{"formula": "pseudomorphic Zn on Au(111)", "xc": "r²SCAN+rVV10", "remark": "this method missed its lab check on wetting", "incremental formation energy per atom of layer 1 vs. unstrained bulk metal (negative values indicate wetting) [eV]": -0.08, "energy cost per atom of growing monolayer 2 from strain-free bulk metal [eV]": -0.03, "energy cost per atom of growing monolayer 3 from strain-free bulk metal [eV]": -0.01, "Δγ for the first monolayer, bulk-metal reference [J m-2]": -0.17, "mean adatom binding energy in the first ML, gas-phase atom reference (positive = bound) [eV]": 1.76, "energy change per atom on swapping the first monolayer with the substrate's outermost layer [eV]": -0.28}